trigonal Al1 F6 Mn1 Tl1 (P312, no. 149), neutral H interstitial defect, 27-atom cell
functional: PBEsol+U
theoretical widest gap in the density of states around E_F: 2.418 eV
theoretical energy gap between occupied and unoccupied states: 1.962 eV

trigonal N6 Ti1 Zr5 (P-3m1, no. 164)
functional: HSEsol
D(E) averaged from about 0.4 eV below to about 0.4 eV above E_F: 0.294 states/eV per atom

2H-tantalum diselenide, O-on-Se substitution, 1 in 16
functional: r2SCAN+D3(BJ)
substitutional energy: -2.13 eV

delafossite YCuO₂ (R-3m, no. 166), Rh-on-Cu substitution, 25% Rh
functional: DFT-HSE06
remark: doubtful: differences from other cells or methods may come from unequal k-meshes, smearings or other settings
largest atomic spin magnetic moment: 1.413 μ_B

rhombohedral Co1 F6 Pt1 (R-3, no. 148), Ni-on-Co substitution, 1 in 4
functional: r2SCAN+rVV10
total spin moment per cell: 11 μ_B
largest atomic spin magnetic moment: 2.685 μ_B

tetragonal Ag1 B1 O4 Zn2 (I-42m, no. 121), (100) face, 4.7 Å film
functional: MACE-MPA-0 (machine-learned potential)
E_surf: 1.11 J m⁻²

monoclinic C4 Ta3 Ti5 (Cm, no. 8), neutral vacancy on the Ta sublattice (site 1 of 3), 24-atom cell, from the pure elements
functional: DFT-r2SCAN
E_form: 4.12 eV

tetragonal Ga1 Ir2 Zn1 (P4/mmm, no. 123), (110) face, 8.5 Å film
functional: HISS
theoretical band gap E_g: 0.00 eV

monoclinic As2 Ga2 In1 Sb1 (Cm, no. 8), (010) face, 10.5 Å film
functional: optPBE-vdW
E_vac − E_CBM: 4.22 eV

trigonal Cd1 I6 Pb2 (P-31m, no. 162)
functional: rev-vdW-DF2
hole conductivity effective mass (directional harmonic mean): 0.695 m0
G_H: 6.19 GPa
E_VRH: 16.05 GPa
elastic stiffness constant C11: 28.26 GPa
elastic stiffness constant C12: 9.41 GPa

trigonal dichromium triselenide (Cr₂Se₃) (P-31c, no. 163), Co-on-Cr substitution (site 2 of 3), 1 in 16
functional: DFT-r2SCAN
remark: doubtful: the run may have ended in a false, metastable or unconverged electronic or spin state
total spin moment per cell: 45.02 μ_B

MgZn3S4 (Cm), Ga substituting for Zn (site 1 of 3), 1 in 12
functional: vdW-DF-C09
remark: doubtful: the moment doesn't fit the electron count, so bands are partly filled on this k-mesh
total spin moment per cell: 0.555 μ_B
largest atomic spin magnetic moment: 0.169 μ_B

trigonal In2 Pd1 Rh3 Y2 (P3m1, no. 156), neutral In on the Pd site, 32-atom cell, from the pure elements
functional: DFT-PBEsol
E_form: 0.48 eV

hexagonal Ca4 H14 Mg3 (P-62m, no. 189), neutral Ca on the Mg site, 63-atom cell, from the pure elements
functional: DFT-PBEsol
E_form: -0.44 eV

orthorhombic Ca1 Sn1 Zn1 (Pnma, no. 62), (001) face, 15.9 Å film
functional: HSEsol
work function φ: 2.46 eV

monoclinic Ag1 Ca5 (C2/m, no. 12), (010) face, 7.7 Å film
functional: DFT-PBEsol
work function φ: 2.79 eV

cobalt sesquiselenide (Co₂Se₃), film with its surfaces parallel to the (0001) planes, about 10 Å thick, with Fe for the outermost Co
functional: DFT-PBEsol
remark: doubtful: the cells may differ in a second way, such as a distortion that only some of them made, so their differences needn't come from the stated change
D(E) averaged from about 0.2 eV below to about 0.2 eV above E_F: 0.683 states/eV per atom

cubic Rh7 Sn1 (Fm-3m, no. 225)
functional: DFT (LDA)
D(E) averaged from about 0.4 eV below to about 0.4 eV above E_F: 1.129 states/eV per atom

orthorhombic La1 N2 O1 Ta1 (Pmc2₁, no. 26), (010) face, 11.3 Å film
functional: r2SCAN+D3(BJ)
E_vac − E_CBM: 3.39 eV

rhombohedral C1 Ga1 Mo2 (R3m, no. 160)
functional: DFT-PBEsol
D(E) averaged from about 0.4 eV below to about 0.4 eV above E_F: 0.557 states/eV per atom

cubic Cu1 Ir1 Pd1 Ti1 (F-43m, no. 216), (110) face, 6.4 Å film
functional: DFT-r2SCAN
mean distance to the closest neighbouring atom: 2.554 Å
slab thickness between the outermost nuclei: 4.605 Å
shortest interatomic distance d_min: 2.525 Å

rhombohedral Al1 Au1 Sr2 (R3m, no. 160)
functional: DFT-r2SCAN
D(E) averaged from about 0.2 eV below to about 0.2 eV above E_F: 0.818 states/eV per atom

RuGeSi (P4/nmm)
functional: r2SCAN+SOC
D(E) averaged from about 0.2 eV below to about 0.2 eV above E_F: 0.266 states/eV per atom

tetragonal Al2 Sc3 Zn1 (P4/mmm, no. 123)
functional: DFT-PBEsol
formation energy: -0.45 eV atom⁻¹

trigonal Ag1 Al3 Ti2 (P3m1, no. 156), (11-20) face, 7.3 Å film
functional: HSE12s
theoretical band gap E_g: 0.00 eV

tetragonal Ag1 Fe1 Zr4 (P4/mcc, no. 124), (110) face, 9.2 Å film
functional: DFT-PBEsol
work function φ: 3.27 eV

hexagonal Au5 La1 (P6/mmm, no. 191), Ba-on-La substitution, 1 in 6
functional: r2SCAN+SOC
D(E) averaged from about 0.4 eV below to about 0.4 eV above E_F: 0.476 states/eV per atom

Nb6FeSn2 (P31m)
functional: optB88-vdW
D(E) averaged from about 0.4 eV below to about 0.4 eV above E_F: 0.820 states/eV per atom

WMo2Ge4Si2 (Fmm2)
functional: AM05
D(E) averaged from about 0.4 eV below to about 0.4 eV above E_F: 0.205 states/eV per atom

tetragonal Al2 Cu1 Ni1 Ru1 (I4mm, no. 107), (100) face, 5.9 Å film
functional: SevenNet-0 (machine-learned potential)
E_surf: 2.01 J m⁻²

tetragonal Ru1 Ta4 W1 (P4/mmm, no. 123), (110) face, 4.5 Å film
functional: PET-OMat-S (machine-learned potential)
E_surf: 2.53 J m⁻²

tetragonal Bi1 Te3 Y4 (I4/mmm, no. 139), (100) face, 6.1 Å film
functional: DFT-r2SCAN
work function φ: 3.38 eV